Calculated properties

DFT-HSE06 predicts that tetragonal SrTiSb (I4/mmm) (+0.5% equibiaxial strain in (110)) has a lowest optical phonon at the zone centre (negative if imaginary) of 81.36 cm⁻¹.
PET-OMat-S (machine-learned potential) predicts that hcp Ag (P63/mmc) (-1% biaxial strain in the (11-20) plane) has a lowest optical phonon at the zone centre (negative if imaginary) of 68.13 cm⁻¹.
DFT-PBEsol predicts that NbIr (P4/mmm) has a lowest optical phonon at the zone centre (negative if imaginary) of 151.3 cm⁻¹.
DFT-PBEsol gives InGeSb (R-3m) (remark: metallic, and in good metals electrons carry most of the heat; the lattice part leaves out scattering by electrons, so may be too high) a lowest optical phonon at the zone centre (negative if imaginary) of 29.29 cm⁻¹, a lattice thermal conductivity across the c axis at 300 K of 5.155 W/(m K) and a mean lattice thermal conductivity at 300 K with a single isotope of each element of 5.053 W/(m K).
DFT-HSE06 gives tetragonal IrPtAl2 (P4/mmm) a lowest optical phonon at the zone centre (negative if imaginary) of 77.72 cm⁻¹.
DFT-r2SCAN gives TiSi3C4 (Pmm2) (-0.5% biaxial strain in the (001) plane) a lowest optical phonon at the zone centre (negative if imaginary) of 201.0 cm⁻¹, a mean electronic relative permittivity of 9.155 and a long-wavelength refractive index (mean over directions) of 3.026.
DFT-r2SCAN gives triclinic LuMoO4Br (P-1) a lowest optical phonon at the zone centre (negative if imaginary) of 49.67 cm⁻¹.
DFT-PBEsol gives Na3MnH6 (R-3) a lowest optical phonon at the zone centre (negative if imaginary) of 83.74 cm⁻¹.
PET-MAD-S 1.6 (machine-learned potential) gives Ca2CdNSb (P4/mmm) (on the lattice of Ca2ZnNSb) a lowest optical phonon at the zone centre (negative if imaginary) of -63.13 cm⁻¹.
DFT-r2SCAN predicts that hexagonal BaAgSn (P-6m2) has a lowest optical phonon at the zone centre (negative if imaginary) of 86.00 cm⁻¹.
DFT-PBEsol gives orthorhombic In3GaN3Sb (Pmm2) a lowest optical phonon at the zone centre (negative if imaginary) of 53.27 cm⁻¹.
PET-OMAD-S (machine-learned potential) gives D022 Pd3In ((110) biaxial strain, ε_∥ = +2%, ε_⊥ = 0) a lowest optical phonon at the zone centre (negative if imaginary) of 119.6 cm⁻¹.
HSE12s predicts that orthorhombic Sc3Se2S (Immm) has a lowest optical phonon at the zone centre (negative if imaginary) of 96.23 cm⁻¹.
DFT (LDA) predicts that 2H-GaAs has a lowest optical phonon at the zone centre (negative if imaginary) of 53.99 cm⁻¹.
DFT-PBEsol predicts that monoclinic SnSi2Ge3 (Cm) (+2% equibiaxial strain in (001)) has a lowest optical phonon at the zone centre (negative if imaginary) of 65.66 cm⁻¹.
PET-OMAD-S+D3(BJ) (machine-learned potential) gives orthorhombic GeSiO4 (Cmmm) a lowest optical phonon at the zone centre (negative if imaginary) of 160.0 cm⁻¹, a mean lattice thermal conductivity at 300 K of 55.06 W/(m K) and a mean lattice thermal conductivity at 300 K with a single isotope of each element of 57.97 W/(m K).
HISS gives tetragonal SrMgAu2Sn (I-4m2) a lowest optical phonon at the zone centre (negative if imaginary) of 55.11 cm⁻¹.
r²SCAN+rVV10 gives WMo3S6Te2 (P3m1) (+2.4% biaxial strain in the (0001) plane, other dimensions held) a lowest optical phonon at the zone centre (negative if imaginary) of 16.04 cm⁻¹.
vdW-DF-cx predicts that trigonal IrPt2Al2 (P-3m1) has a lowest optical phonon at the zone centre (negative if imaginary) of 114.0 cm⁻¹.
DFT-PBEsol gives BeHgSn2As4 (I-4) a lowest optical phonon at the zone centre (negative if imaginary) of 45.16 cm⁻¹.
DFT (LDA) gives CdGeBi2 (I-42d) a lowest optical phonon at the zone centre (negative if imaginary) of 15.85 cm⁻¹.
DFT-r2SCAN gives triclinic Au4Se4IBr3 (P1) a lowest optical phonon at the zone centre (negative if imaginary) of 15.62 cm⁻¹.
BEEF-vdW gives 1T-NbSe2 (sheared by +1.8% between the [11-20] and [0001] axes) a lowest optical phonon at the zone centre (negative if imaginary) of 140.8 cm⁻¹.
DFT-PBEsol gives L12 VRh3 (uniaxial strain ε = +2.4% along [001]) a lowest optical phonon at the zone centre (negative if imaginary) of 107.3 cm⁻¹.
DFT-PBEsol gives TaNbN2 (Pmm2) a lowest optical phonon at the zone centre (negative if imaginary) of 208.8 cm⁻¹.
DFT-r2SCAN gives Au3Cu2 (Immm) a lowest optical phonon at the zone centre (negative if imaginary) of 62.92 cm⁻¹.
DFT-r2SCAN predicts that Hg2GeSiAs4 (I-4) (-1% uniaxial strain along [001]) has a lowest optical phonon at the zone centre (negative if imaginary) of 25.36 cm⁻¹.
DFT-HSE06 predicts that tetragonal Y2ZnIn (P4/mmm) ([001] axis strained by +2.4%, remaining dimensions unchanged) has a lowest optical phonon at the zone centre (negative if imaginary) of 98.37 cm⁻¹.
rVV10 gives monoclinic AsSI (P21/m) (keeping the AsSBr lattice) a lowest optical phonon at the zone centre (negative if imaginary) of 52.92 cm⁻¹.
Stillinger-Weber (force field) gives tetragonal CdHg2ZnTe4 (P-4m2) a lowest optical phonon at the zone centre (negative if imaginary) of 36.81 cm⁻¹.
DFT-PBEsol predicts that monoclinic Cd3PI3 (Pm) has a lowest optical phonon at the zone centre (negative if imaginary) of 23.84 cm⁻¹, a mean electronic relative permittivity of 5.849 and a long-wavelength refractive index (mean over directions) of 2.418.
DFT-PBEsol gives ZrTiZn (I4mm) a lowest optical phonon at the zone centre (negative if imaginary) of 160.1 cm⁻¹.